Relaxed structures from a DFT study of these cases:
- interstitial N in V2AlC (P63/mmc)
- a neutral Al vacancy in V2AlC (P63/mmc)
- N trapped at a vacancy of Al in V2AlC (P63/mmc)
- a neutral C vacancy in V2AlC (P63/mmc)
- N trapped at a vacancy of C in V2AlC (P63/mmc)
- a neutral V vacancy in V2AlC (P63/mmc)
- N trapped at a vacancy of V in V2AlC (P63/mmc)
- N migration by the interstitial mechanism in V2AlC (P63/mmc)

They can include metastable forms, forms that only their symmetry keeps from distorting, and reference structures, such as a clean host or a free molecule. Many lattices were held, and may come from another functional. Learned potentials proposed many of the starting structures, and made any amorphous part.

A supercell (32 Al, 32 C, 1 N and 64 V atoms), relaxed in r2SCAN:
129
Lattice="11.5519 0 0 5.776 10.0042 0 0 0 13.1198" pbc="T T T"
C 11.552 0.002 0.041
C 10.109 2.5 0.041
C 12.993 2.499 0.042
V 2.912 1.667 1.121
V 5.776 1.672 1.119
V 8.642 1.667 1.122
V 4.337 4.171 1.121
V 7.216 4.172 1.121
V 10.098 4.19 1.123
V 13.007 4.19 1.122
V 5.777 6.665 1.121
V 8.662 6.669 1.121
V 11.552 6.671 1.133
V 14.444 6.668 1.119
V 7.234 9.151 1.123
V 10.11 9.171 1.133
V 12.995 9.171 1.133
V 15.873 9.152 1.122
V 11.552 1.667 1.269
Al 1.624 0.731 3.281
Al 9.931 0.732 3.281
Al 4.377 0.84 3.281
Al 7.176 0.841 3.281
N 11.554 1.669 3.28
Al 2.906 3.346 3.281
Al 5.777 3.343 3.281
Al 8.648 3.348 3.281
Al 11.553 3.543 3.281
Al 4.34 5.833 3.281
Al 7.216 5.834 3.281
Al 10.082 5.873 3.281
Al 13.023 5.873 3.281
Al 5.779 8.318 3.281
Al 8.683 8.296 3.281
Al 11.552 8.337 3.281
Al 14.424 8.296 3.281
V 11.552 1.668 5.292
V 2.912 1.667 5.44
V 5.776 1.672 5.443
V 8.641 1.667 5.439
V 4.336 4.171 5.441
V 7.216 4.172 5.44
V 10.097 4.191 5.438
V 13.007 4.191 5.44
V 5.777 6.665 5.44
V 8.662 6.669 5.441
V 11.552 6.671 5.429
V 14.444 6.668 5.443
V 7.234 9.151 5.438
V 10.109 9.171 5.429
V 12.995 9.171 5.428
V 15.872 9.152 5.439
C 11.551 0.002 6.52
C 10.109 2.5 6.52
C 12.993 2.5 6.519
C 5.775 0 6.564
C 8.662 -0.001 6.563
C 4.336 2.504 6.575
C 7.215 2.504 6.575
C 2.892 5.005 6.576
C 5.775 5.002 6.573
C 8.659 5.005 6.575
C 11.551 5.004 6.564
C 4.332 7.498 6.575
C 7.219 7.498 6.574
C 10.107 7.503 6.565
C 12.995 7.503 6.564
C 8.665 10.003 6.564
V 1.427 0.842 7.66
V 4.329 0.83 7.698
V 7.22 0.83 7.698
V 10.121 0.842 7.66
V 2.878 3.33 7.689
V 5.775 3.334 7.703
V 8.669 3.33 7.689
V 11.55 3.317 7.66
V 4.331 5.835 7.703
V 7.218 5.835 7.704
V 10.11 5.835 7.698
V 12.99 5.836 7.698
V 5.774 8.345 7.689
V 8.664 8.339 7.698
V 11.55 8.336 7.693
V 14.436 8.339 7.698
Al 2.872 1.661 9.841
Al 5.774 1.664 9.841
Al 8.675 1.662 9.841
Al 11.549 1.666 9.84
Al 4.321 4.163 9.841
Al 7.226 4.163 9.841
Al 10.117 4.158 9.841
Al 12.982 4.159 9.841
Al 5.774 6.678 9.841
Al 8.664 6.67 9.841
Al 11.549 6.671 9.841
Al 14.435 6.67 9.841
Al 7.216 9.184 9.841
Al 10.108 9.168 9.841
Al 12.991 9.168 9.841
Al 15.884 9.184 9.841
V 1.428 0.842 12.021
V 4.329 0.83 11.983
V 7.22 0.83 11.984
V 10.121 0.841 12.02
V 2.879 3.33 11.992
V 5.775 3.334 11.979
V 8.67 3.33 11.992
V 11.551 3.317 12.021
V 4.331 5.835 11.979
V 7.219 5.835 11.978
V 10.11 5.835 11.983
V 12.99 5.835 11.984
V 5.774 8.345 11.992
V 8.664 8.339 11.983
V 11.55 8.336 11.988
V 14.436 8.339 11.984
C 5.775 0 13.117
C 8.662 -0.001 13.118
C 4.336 2.504 13.106
C 7.216 2.504 13.107
C 2.892 5.004 13.106
C 5.776 5.002 13.109
C 8.659 5.005 13.107
C 11.551 5.004 13.117
C 4.332 7.498 13.107
C 7.22 7.498 13.107
C 10.108 7.503 13.116
C 12.995 7.503 13.117
C 8.665 10.003 13.117

A supercell (31 Al, 32 C, 1 N and 64 V atoms), relaxed in r2SCAN:
128
Lattice="11.5519 0 0 5.776 10.0042 0 0 0 13.1198" pbc="T T T"
C 5.776 -0.001 -0.001
C 8.662 0.001 -0.001
C 10.113 2.5 0.003
C 2.888 5.002 -0.001
C 4.332 7.5 -0.001
C 7.221 7.508 0.004
C 5.774 10.003 0.017
C 2.887 0.002 0.067
C 1.445 2.499 0.067
C 4.327 2.498 0.053
V 5.792 1.665 1.129
V 8.659 1.669 1.128
V 11.524 1.675 1.126
V 4.338 4.183 1.129
V 7.221 4.169 1.124
V 10.1 4.18 1.125
V 12.984 4.195 1.123
V 5.775 6.664 1.128
V 8.67 6.656 1.125
V 11.55 6.668 1.121
V 14.438 6.671 1.132
V 7.212 9.142 1.126
V 10.125 9.147 1.123
V 12.997 9.168 1.132
V 15.878 9.167 1.13
V 2.889 1.668 1.336
Al 4.464 0.722 3.28
Al 7.279 0.829 3.281
Al 10.186 0.835 3.281
N 2.768 1.598 3.28
Al 5.779 3.337 3.281
Al 8.666 3.339 3.281
Al 11.539 3.306 3.281
Al 2.858 3.505 3.28
Al 7.225 5.836 3.281
Al 10.107 5.835 3.281
Al 4.358 5.889 3.281
Al 12.971 5.871 3.281
Al 8.632 8.339 3.281
Al 11.57 8.297 3.281
Al 14.46 8.348 3.281
Al 5.816 8.403 3.281
V 2.889 1.667 5.224
V 5.791 1.665 5.433
V 8.659 1.669 5.433
V 11.523 1.674 5.435
V 4.338 4.183 5.433
V 7.221 4.169 5.437
V 10.1 4.18 5.436
V 12.984 4.195 5.438
V 5.775 6.664 5.433
V 8.67 6.656 5.436
V 11.55 6.668 5.441
V 14.438 6.672 5.429
V 7.212 9.142 5.436
V 10.126 9.147 5.438
V 12.997 9.167 5.429
V 15.878 9.167 5.431
C 2.886 0.002 6.494
C 1.445 2.499 6.494
C 4.327 2.498 6.507
C 5.774 10.003 6.545
C 5.776 -0.001 6.563
C 8.662 0.001 6.562
C 7.22 2.502 6.568
C 10.113 2.5 6.558
C 2.887 5.002 6.562
C 5.777 5.002 6.568
C 8.661 5 6.571
C 11.544 5.004 6.574
C 4.332 7.5 6.562
C 7.221 7.508 6.558
C 10.106 7.496 6.574
C 12.995 7.502 6.567
V 1.462 0.844 7.636
V 4.307 0.843 7.648
V 2.883 3.308 7.648
V 7.217 0.831 7.694
V 10.112 0.828 7.691
V 5.77 3.331 7.684
V 8.667 3.33 7.695
V 11.557 3.33 7.685
V 4.328 5.834 7.694
V 7.218 5.84 7.695
V 10.104 5.833 7.705
V 12.998 5.833 7.698
V 5.773 8.343 7.691
V 8.663 8.343 7.686
V 11.55 8.34 7.698
V 14.439 8.336 7.692
Al 2.88 1.662 9.84
Al 5.754 1.659 9.84
Al 8.664 1.664 9.841
Al 11.57 1.657 9.84
Al 4.314 4.153 9.84
Al 7.215 4.165 9.84
Al 10.114 4.16 9.84
Al 13.006 4.153 9.84
Al 5.773 6.671 9.841
Al 8.66 6.679 9.841
Al 11.55 6.668 9.841
Al 14.438 6.671 9.841
Al 7.22 9.191 9.84
Al 10.1 9.187 9.84
Al 12.996 9.168 9.84
Al 15.883 9.17 9.841
V 1.462 0.844 12.045
V 4.307 0.843 12.032
V 7.217 0.831 11.987
V 10.112 0.828 11.99
V 2.884 3.308 12.032
V 5.77 3.331 11.996
V 8.667 3.33 11.986
V 11.557 3.33 11.995
V 4.328 5.834 11.987
V 7.218 5.84 11.986
V 10.104 5.833 11.976
V 12.998 5.833 11.983
V 5.773 8.343 11.99
V 8.663 8.343 11.995
V 11.55 8.34 11.983
V 14.44 8.336 11.989
C 7.22 2.502 13.113
C 5.777 5.002 13.113
C 8.662 5 13.11
C 11.545 5.004 13.107
C 10.106 7.496 13.107
C 12.995 7.502 13.114

A supercell (32 Al, 31 C, 1 N and 64 V atoms), relaxed in r2SCAN:
128
Lattice="11.5519 0 0 5.776 10.0042 0 0 0 13.1198" pbc="T T T"
N 0 0 -0.001
C 2.885 0.001 -0.001
C 5.776 0 -0.001
C 8.667 0 -0.001
C 1.443 2.498 -0.001
C 4.331 2.501 -0.001
C 7.221 2.501 -0.001
C 10.11 2.498 -0.001
C 2.888 5.003 -0.001
C 5.776 5.004 -0.001
C 8.664 5.003 -0.001
C 11.552 5.001 0
C 4.334 7.506 -0.001
C 7.218 7.507 0
C 10.107 7.504 0
C 12.997 7.504 0
V 2.889 1.668 1.13
V 5.777 1.668 1.128
V 8.665 1.668 1.129
V 11.555 1.655 1.127
V 4.333 4.17 1.128
V 7.222 4.17 1.128
V 10.111 4.164 1.129
V 12.996 4.164 1.129
V 5.777 6.671 1.129
V 8.662 6.675 1.129
V 11.553 6.67 1.128
V 14.445 6.674 1.128
V 7.21 9.18 1.127
V 10.103 9.173 1.129
V 13.002 9.173 1.128
V 15.898 9.179 1.126
Al 1.446 0.835 3.279
Al 4.335 0.837 3.279
Al 7.221 0.837 3.279
Al 10.11 0.836 3.278
Al 2.892 3.337 3.28
Al 5.778 3.336 3.279
Al 8.664 3.337 3.279
Al 11.554 3.331 3.276
Al 4.335 5.835 3.279
Al 7.222 5.835 3.279
Al 10.109 5.837 3.277
Al 12.998 5.837 3.277
Al 5.778 8.338 3.278
Al 8.661 8.341 3.276
Al 11.553 8.339 3.277
Al 14.446 8.341 3.277
V 2.889 1.669 5.429
V 5.777 1.669 5.43
V 8.665 1.668 5.428
V 11.553 1.668 5.43
V 4.334 4.169 5.43
V 7.221 4.169 5.43
V 10.109 4.169 5.427
V 12.997 4.169 5.428
V 5.777 6.671 5.428
V 8.665 6.671 5.427
V 11.553 6.67 5.427
V 14.442 6.671 5.427
V 7.221 9.172 5.43
V 10.109 9.172 5.428
V 12.998 9.172 5.428
V 15.886 9.172 5.43
C 0 0 6.559
C 2.889 0 6.559
C 5.776 0 6.559
C 8.664 0 6.559
C 1.444 2.502 6.559
C 4.332 2.501 6.561
C 7.221 2.501 6.561
C 10.108 2.502 6.559
C 2.888 5.003 6.559
C 5.776 5.003 6.561
C 8.664 5.003 6.559
C 11.552 5.002 6.558
C 4.332 7.503 6.559
C 7.22 7.503 6.559
C 10.108 7.504 6.558
C 12.996 7.504 6.558
V 1.443 0.833 7.689
V 4.331 0.833 7.691
V 7.22 0.833 7.691
V 10.107 0.833 7.689
V 2.887 3.334 7.691
V 5.775 3.334 7.692
V 8.664 3.334 7.691
V 11.551 3.334 7.691
V 4.331 5.836 7.691
V 7.219 5.836 7.691
V 10.107 5.836 7.689
V 12.995 5.836 7.689
V 5.775 8.337 7.689
V 8.663 8.337 7.69
V 11.551 8.336 7.689
V 14.439 8.336 7.69
Al 2.882 1.664 9.842
Al 5.775 1.666 9.841
Al 8.667 1.664 9.842
Al 11.55 1.667 9.84
Al 4.33 4.168 9.841
Al 7.219 4.168 9.841
Al 10.107 4.17 9.839
Al 12.994 4.17 9.839
Al 5.774 6.674 9.842
Al 8.664 6.668 9.839
Al 11.55 6.669 9.839
Al 14.436 6.668 9.839
Al 7.218 9.169 9.84
Al 10.108 9.168 9.839
Al 12.993 9.168 9.839
Al 15.882 9.169 9.84
V 1.431 0.826 11.992
V 4.326 0.832 11.99
V 7.224 0.832 11.989
V 10.119 0.825 11.992
V 2.883 3.331 11.99
V 5.775 3.334 11.991
V 8.667 3.33 11.99
V 11.551 3.334 11.989
V 4.333 5.841 11.989
V 7.217 5.841 11.99
V 10.106 5.835 11.99
V 12.995 5.836 11.99
V 8.663 8.337 11.989
V 11.551 8.337 11.99
V 14.439 8.336 11.989
V 5.774 8.351 11.992

A supercell (32 Al, 32 C, 1 N and 63 V atoms), relaxed in r2SCAN:
128
Lattice="11.5519 0 0 5.776 10.0042 0 0 0 13.1198" pbc="T T T"
C 0.016 0.01 0.013
C 12.978 2.512 0.019
C 5.781 5.006 0.031
C 8.665 9.989 0.021
C 4.349 2.516 0.078
C 2.892 4.987 0.055
V 5.791 1.66 1.102
V 8.669 1.671 1.132
V 11.575 1.693 1.118
V 7.25 4.17 1.123
V 10.1 4.178 1.121
V 12.955 4.151 1.099
V 5.789 6.688 1.122
V 8.67 6.667 1.122
V 11.542 6.674 1.118
V 14.429 6.693 1.117
V 7.252 9.176 1.107
V 10.085 9.175 1.108
V 12.998 9.166 1.116
V 15.886 9.173 1.13
V 4.356 4.156 1.238
N 4.303 4.12 3.236
Al 1.453 0.795 3.266
Al 4.311 0.805 3.271
Al 7.244 0.79 3.28
Al 10.112 0.836 3.281
Al 2.671 3.193 3.27
Al 5.952 3.222 3.276
Al 8.71 3.338 3.281
Al 11.516 3.337 3.274
Al 7.235 5.843 3.279
Al 10.11 5.844 3.281
Al 12.975 5.845 3.282
Al 4.33 6.013 3.275
Al 8.674 8.343 3.274
Al 11.548 8.33 3.281
Al 5.803 8.368 3.28
Al 14.419 8.367 3.279
V 4.323 4.158 5.282
V 2.874 1.643 5.417
V 5.791 1.642 5.441
V 8.664 1.663 5.432
V 11.546 1.665 5.434
V 7.238 4.163 5.437
V 10.108 4.17 5.444
V 12.968 4.171 5.449
V 5.779 6.683 5.434
V 8.665 6.673 5.438
V 11.547 6.672 5.445
V 14.428 6.687 5.436
V 7.221 9.163 5.445
V 10.113 9.158 5.447
V 12.992 9.167 5.439
V 15.885 9.171 5.426
C 4.327 2.498 6.51
C 2.889 4.997 6.52
C 5.766 4.993 6.514
C 1.443 2.497 6.56
C 7.218 2.497 6.564
C 10.107 2.498 6.567
C 8.665 5.003 6.571
C 11.545 5.003 6.579
C 7.221 7.502 6.572
C 10.105 7.502 6.576
C 12.991 7.504 6.576
C 15.881 7.502 6.561
C 5.775 10.002 6.565
C 8.664 9.998 6.569
C 11.55 9.996 6.579
C 14.439 10.001 6.565
V 1.443 0.836 7.697
V 4.326 0.842 7.687
V 7.22 0.834 7.7
V 10.107 0.83 7.696
V 2.901 3.336 7.659
V 5.756 3.34 7.658
V 8.659 3.329 7.695
V 11.551 3.329 7.703
V 4.329 5.814 7.658
V 7.207 5.829 7.683
V 10.104 5.834 7.701
V 13.002 5.829 7.693
V 5.77 8.334 7.697
V 8.659 8.334 7.706
V 11.55 8.335 7.707
V 14.442 8.334 7.698
Al 2.889 1.68 9.847
Al 5.762 1.676 9.848
Al 8.667 1.665 9.842
Al 11.56 1.66 9.85
Al 4.323 4.159 9.848
Al 7.207 4.165 9.833
Al 10.099 4.17 9.835
Al 13.017 4.154 9.848
Al 5.762 6.659 9.841
Al 8.651 6.659 9.836
Al 11.556 6.663 9.842
Al 14.45 6.659 9.841
Al 7.217 9.182 9.849
Al 10.102 9.19 9.849
Al 12.997 9.169 9.842
Al 15.883 9.172 9.843
V 7.215 0.834 11.985
V 10.121 0.833 11.993
V 1.483 0.86 12.04
V 8.664 3.334 11.979
V 11.528 3.347 11.962
V 5.788 3.357 12.005
V 4.325 5.812 12.023
V 7.214 5.833 11.989
V 10.102 5.837 11.974
V 13.007 5.825 11.991
V 5.779 8.349 11.989
V 8.665 8.316 11.963
V 11.545 8.347 11.981
V 14.444 8.337 11.985
V 4.29 0.869 12.052
V 2.908 3.298 12.078
C 5.767 0.002 13.117
C 8.667 0.002 13.115
C 7.228 2.504 13.112
C 10.109 2.505 13.118
C 8.667 5.007 13.102
C 11.542 5.008 13.103
C 4.334 7.505 13.115
C 7.227 7.505 13.11
C 10.105 7.503 13.108
C 12.99 7.503 13.102
